DFT results

Mn2NiPtS4O16 in C2/m | HSEsol (remark: doubtful: it includes the strain energy of another functional's geometry) | mixing energy relative to MnNiS2O8 and MnPtS2O8 in the P-3m1 structure 7.883 meV/atom